DFT results

At the r²SCAN level, BaRhIrGa2 (P4/nmm, no. 129) shows a mean atomic volume of 20.1 Å³ per atom.
According to r²SCAN, Y2MgPd4Ge3 (P-4m2, no. 115) has a mean atomic volume of 18.6 Å³ per atom.
At the r2SCAN+rVV10 level, Cs3CaPb2Cl9 (P-3m1, no. 164) shows a mean atomic volume of 34.1 Å³ per atom.
According to r²SCAN, La2ZrIr3Ge4 (P-4m2, no. 115) has a mean atomic volume of 19.9 Å³ per atom.